ZrTi3 (Pmmn) | r²SCAN | electrons per atom (filled shells, Zr 4d) 3.3 | band centre from the Fermi level (filled shells, Zr 4d) -1.68 eV | electrons per atom (filled shells, Ti 3d) 2.9 | band centre from the Fermi level (filled shells, Ti 3d) -1.34 eV
BaGa2Bi2 (I4/mmm) | r²SCAN+rVV10 | permittivity at 633 nm (ε1) 11 | permittivity at 633 nm (ε2) 14